| Compound | Space group | Case | observed | Theory | Remark | Surface energy σ [J/m²] |
|---|---|---|---|---|---|---|
| Cu | - | (0 0 1) surface plane, d_slab = 14.3 Å | Cu (Fm-3m): mean surface energy 1.75 J/m² (in ultra high vacuum or helium) | r2SCAN+rVV10 | doubtful: it includes the strain energy of another functional's geometry | 1.98 |
| Th2Cu | I4/mcm, No. 140 | (1 0 1) surface plane, d_slab = 8.9 Å | - | PET-OMat-S (machine-learned potential) | - | 1.06 |
| ZrMoN2 | P-6m2, No. 187 | (11-20) surface plane, d_slab = 5.9 Å | - | PET-OMAD-S (machine-learned potential) | - | 2.30 |
| CdZn4S5 | I-4m2, No. 119 | (1 0 0) surface plane, d_slab = 3.9 Å | - | GGA-PBE | - | 0.30 |
| Pb2CGe | R3m, No. 160 | (11-20) surface plane, d_slab = 4.0 Å | - | r2SCAN+SOC | doubtful: it includes the strain energy of another functional's geometry | 0.46 |
| PtCu6 | C2/m, No. 12 | (1 0 0) surface plane, d_slab = 8.6 Å | - | r²SCAN | doubtful: it includes the strain energy of another functional's geometry | 1.60 |
| B2 RuSi | - | (1 1 0) surface plane, d_slab = 12.4 Å | - | PET-OMat-S (machine-learned potential) | - | 1.53 |
| NaGeNO | Pca21 | (100) surface, 5.6 Å film | - | MACE-MPA-0+D3(BJ) (machine-learned potential) | - | 1.20 |
| wurtzite InP | P63mc, No. 186 | (11-20) surface plane, d_slab = 6.3 Å | InP (F-43m): surface energy 0.86 J/m² (single crystal, (110) face, indentation bend fracture) | PBE+D4 | - | 0.78 |
| AgPdMn2As2 | P-4m2, No. 115 | (0 0 1) surface plane, d_slab = 19.5 Å | - | GGA-PBEsol | not the ground state | 0.74 |
| Pd | Fm-3m | (111) surface, 6.7 Å film | Pd (fcc, Fm-3m): mean surface energy 2.1 J/m² | WC | doubtful: it includes the strain energy of another functional's geometry | 1.71 |
| NiFe | Pmmn | (100) surface, 7.5 Å film | - | DFT-LDA | - | 3.34 |
| CaWO4 | I41/a | (001) surface, 8.6 Å film | - | GGA-PBEsol | doubtful: it includes the strain energy of another functional's geometry | 0.58 |
| Mg3Sn | P63/mmc | (0001) surface, 12.9 Å film | - | MACE-MPA-0 (machine-learned potential) | - | 0.46 |
| Ag | R-3m, No. 166 | (10-11) surface plane, d_slab = 9.8 Å | Ag (Fm-3m): mean surface energy 1.14 J/m² (crystal-vapor) | GGA-PBEsol | - | 1.04 |
| Ru3Co | C2/m, No. 12 | (0 0 1) surface plane, d_slab = 4.6 Å | - | r²SCAN | doubtful: it includes the strain energy of another functional's geometry | 2.93 |
| CuPt-ordered GaAlAs2 | - | (11-20) surface plane, d_slab = 4.0 Å | - | GGA-PBEsol | - | 0.62 |
| Pd2PtCo3O6 | C2/m | (100) surface, 9.8 Å film | - | GGA-PBE | doubtful: it includes the strain energy of another functional's geometry | 1.59 |
| CrB-type CaSi | Cmcm, No. 63 | (0 0 1) surface plane, d_slab = 5.8 Å | - | PBE+rVV10L | doubtful: it includes the strain energy of another functional's geometry | 1.04 |
| beta-Si3N4 | P63/m, No. 176 | (0001) surface plane, d_slab = 4.4 Å | Si3N4 (phase not stated): mean surface energy 1.8 J/m² (clean powder) | PET-MAD-S 1.6+D3(BJ) (machine-learned potential) | - | 3.33 |
| hexagonal NbSi2 | - | (0001) surface plane, d_slab = 11.0 Å | - | GGA-PBEsol | - | 2.54 |
| LaRu2P2 | I4/mmm, No. 139 | (1 0 0) surface plane, d_slab = 8.1 Å | - | PET-OMAD-S (machine-learned potential) | - | 1.65 |
| ZnSiN2 | P3m1, No. 156 | (11-20) surface plane, d_slab = 4.6 Å | - | revPBE+D3(BJ) | doubtful: it includes the strain energy of another functional's geometry | 1.86 |
| TiAu2 | I4/mmm, No. 139 | (1 1 0) surface plane, d_slab = 7.2 Å | - | GGA-PBEsol | - | 1.44 |
| IrCoCdSi | P4mm, No. 99 | (1 1 0) surface plane, d_slab = 8.0 Å | - | DFT-LDA | doubtful: it includes the strain energy of another functional's geometry | 2.04 |
| In2O3 | Pbcn, No. 60 | (1 0 0) surface plane, d_slab = 4.0 Å | - | GGA-PBEsol | - | 1.22 |
| TiWSi4 | F222 | (110) surface, 8.1 Å film | - | GGA-PBEsol | - | 2.64 |
| In2GaAsSb2 | P3m1, No. 156 | (11-20) surface plane, d_slab = 4.4 Å | - | r²SCAN | - | 0.40 |
| Ti6CN5 | C2/m | (100) surface, 4.5 Å film | - | GGA-PBEsol | doubtful: it includes the strain energy of another functional's geometry | 3.20 |
| D022 ZrAl3 | I4/mmm, No. 139 | (1 0 0) surface plane, d_slab = 4.0 Å | - | r²SCAN | doubtful: it includes the strain energy of another functional's geometry | 1.82 |
| rock salt PbTe | - | (1 1 0) surface plane, d_slab = 11.6 Å | - | GGA-PBE | - | 0.34 |
| K2ClBr | P4/mmm, No. 123 | (1 1 0) surface plane, d_slab = 6.6 Å | - | GGA-PBE | - | 0.10 |